Sc5HfZn6, film with its surfaces parallel to the (010) planes, about 14 Å thick ({110} on the underlying cubic axes), with Zr for the outermost Sc
functional: r2SCAN meta-GGA
electronic density of states near the Fermi level (within about 0.2 eV): 0.832 states/eV per atom

Ag3Sn4 (space group C2/m, no. 12)
functional: r2SCAN+SOC
electronic density of states near the Fermi level (within about 0.2 eV): 0.367 states/eV per atom

RuCo2Ni2Al5(010) (space group Amm2, no. 38), 8.0 Å film
functional: r2SCAN meta-GGA
electronic density of states near the Fermi level (within about 0.2 eV): 0.518 states/eV per atom
spin polarisation near the Fermi level: -5.02 %
largest single-site spin moment (m_max): 1.115 μB

TaAlB(001) (space group Cmcm, no. 63), 6.2 Å film
functional: r2SCAN+SOC
electronic density of states near the Fermi level (within about 0.2 eV): 0.366 states/eV per atom

PdPtGe (space group P4/nmm, no. 129)
functional: r2SCAN+SOC
electronic density of states near the Fermi level (within about 0.2 eV): 0.158 states/eV per atom

Pd3InSn2(100) (space group Cmcm, no. 63), 12.2 Å film
functional: AM05
electronic density of states near the Fermi level (within about 0.2 eV): 0.497 states/eV per atom

Hf6AgSb2 (space group P-62m), (10-10) surface, 13.3 Å film
functional: HSE12s
electronic density of states near the Fermi level (within about 0.2 eV): 0.680 states/eV per atom

Ti3GaAl2, film with its surfaces parallel to the (100) planes, about 8 Å thick ({112} on the underlying tetragonal axes)
functional: r2SCAN meta-GGA
electronic density of states near the Fermi level (within about 0.2 eV): 1.077 states/eV per atom

HfCoSi (space group Pnma), (010) surface, 9.5 Å film
functional: vdW-DF-C09
electronic density of states near the Fermi level (within about 0.2 eV): 0.813 states/eV per atom

Fr2N2Br(010) (space group C2/m, no. 12), 5.0 Å film
functional: DFT (PBEsol)
electronic density of states near the Fermi level (within about 0.2 eV): 0.872 states/eV per atom

Sc2BiTe (space group R-3m)
functional: DFT (PBEsol)
electronic density of states near the Fermi level (within about 0.2 eV): 0.544 states/eV per atom
avg. Fermi velocity vF: 4.706 10⁵ m/s

In5Sn6(110) (space group C2/m, no. 12), 10.8 Å film
functional: SOGGA
electronic density of states near the Fermi level (within about 0.2 eV): 0.448 states/eV per atom

Tl2WBr6(101) (space group I4/m, no. 87), 11.7 Å film
functional: BEEF-vdW
electronic density of states near the Fermi level (within about 0.2 eV): 1.276 states/eV per atom

Au2Al, film with its surfaces parallel to the (110) planes, about 10 Å thick
functional: r2SCAN meta-GGA
electronic density of states near the Fermi level (within about 0.2 eV): 0.248 states/eV per atom

Ca3Ag2Zn(101) (space group P4/mmm, no. 123), 6.9 Å film
functional: DFT (PBEsol)
remark: doubtful
electronic density of states near the Fermi level (within about 0.2 eV): 0.687 states/eV per atom

Hf2TaSe6 (space group C2/m, no. 12)
functional: r2SCAN-L
electronic density of states near the Fermi level (within about 0.2 eV): 0.330 states/eV per atom

WPt2(010) (space group Immm, no. 71), 5.9 Å film
functional: DFT (PBEsol)
electronic density of states near the Fermi level (within about 0.2 eV): 1.317 states/eV per atom

MgMnGe(100) (space group P4/nmm, no. 129), 9.6 Å film
functional: DFT (PBEsol)
electronic density of states near the Fermi level (within about 0.2 eV): 0.718 states/eV per atom
spin polarisation near the Fermi level: -13.44 %
largest single-site spin moment (m_max): 2.725 μB

Ni6Zn2Ge(10-10) (space group P-62m, no. 189), 17.6 Å film
functional: DFT (PBEsol)
electronic density of states near the Fermi level (within about 0.2 eV): 0.818 states/eV per atom

Ta2W3Mo2 (space group R-3m, no. 166)
functional: MS1
electronic density of states near the Fermi level (within about 0.2 eV): 0.395 states/eV per atom

Ag5Cu2(100) (space group C2/m, no. 12), 14.2 Å film
functional: DFT-LDA
electronic density of states near the Fermi level (within about 0.2 eV): 0.282 states/eV per atom

YHfP2(11-20) (space group R-3m, no. 166), 3.8 Å film
functional: WC
remark: doubtful
electronic density of states near the Fermi level (within about 0.2 eV): 0.502 states/eV per atom

YCuP, film with its surfaces parallel to the (11-20) planes, about 8 Å thick (on the ordered crystal's own axes), with Ag for the outermost Cu
functional: HSE06 hybrid DFT
electronic density of states near the Fermi level (within about 0.2 eV): 0.356 states/eV per atom

AgCu5Zn4 (space group P4/mmm), (110) surface, 6.2 Å film
functional: DFT (PBEsol)
remark: doubtful: the cells may differ in a second way, such as a distortion that only some of them made, so their differences needn't come from the stated change
electronic density of states near the Fermi level (within about 0.2 eV): 0.316 states/eV per atom

Zr2CoGa (space group P21/m, no. 11)
functional: vdW-DF3-opt2
electronic density of states near the Fermi level (within about 0.2 eV): 0.826 states/eV per atom

Ir (space group P63/mmc), (0001) surface, 6.6 Å film
functional: HISS
electronic density of states near the Fermi level (within about 0.2 eV): 0.971 states/eV per atom

TaMoSe4 (space group Pm), sheet, 3 layers
functional: DFT-LDA
electronic density of states near the Fermi level (within about 0.2 eV): 0.568 states/eV per atom

CrZrCN(11-20) (space group R3m, no. 160), 4.7 Å film
functional: r2SCAN meta-GGA
remark: not the ground state
electronic density of states near the Fermi level (within about 0.2 eV): 0.350 states/eV per atom
spin polarisation near the Fermi level: -23.23 %
largest single-site spin moment (m_max): 2.416 μB

Zr3NbPd2, film with its surfaces parallel to the (110) planes, about 10 Å thick ({110} on the underlying cubic axes), with Pt for the outermost Pd
functional: HSE06 hybrid DFT
electronic density of states near the Fermi level (within about 0.2 eV): 0.798 states/eV per atom

VMo6 (space group R-3m), (10-11) surface, 7.5 Å film
functional: r2SCAN+rVV10
electronic density of states near the Fermi level (within about 0.2 eV): 0.814 states/eV per atom

La3CrAl3Ge2(10-10) (space group P-62m, no. 189), 18.6 Å film
functional: HSE06 hybrid DFT
electronic density of states near the Fermi level (within about 0.2 eV): 0.227 states/eV per atom
spin polarisation near the Fermi level: -1.64 %
largest single-site spin moment (m_max): 3.866 μB

SrPtAs(110) (space group I41md, no. 109), 13.6 Å film
functional: r2SCAN meta-GGA
electronic density of states near the Fermi level (within about 0.2 eV): 0.461 states/eV per atom